Compound & Space group & System & Functional & Remark & Result \\
\hline
Li₂MgSn & F-43m & - & hybrid DFT (HSE06) & doubtful: the gap is so narrow that the bands may be crossed or inverted & theoretical direct gap E_g,dir 2.124 eV \\
Mn₃Pb & P6₃/mmc & under 2 GPa & DFT (PBEsol) & - & atomic volume 13.8 Å³ per atom \\
C₇H₈O₂Se & P-1 & - & r2SCAN+D3(BJ) & - & theoretical direct gap E_g,dir 2.649 eV \\
AlCoIrMn & P4/nmm & ε_[001] = +2.4%, uniaxial & MS-B86bl & - & D(E) averaged from about 0.2 eV below to about 0.2 eV above E_F 0.611 states/eV per atom; spin polarisation near the Fermi level 70.44 %; highest spin magnetic moment among all atomic sites 3.189 Bohr magnetons \\